DFT results

optB86b-vdW run on rock-salt EuTe [Fm-3m] finished: formation enthalpy = -1.7 eV/atom; vs expt.: formation enthalpy = -389.9 kJ/mol, or -2.021 eV/atom (rock-salt, 298 K)
r2SCAN0 run on K2SiO3 [P21/c] finished: formation enthalpy = -2.6 eV/atom; vs expt.: K2SiO3 (phase not stated): formation enthalpy = -1545.1 kJ/mol (298 K)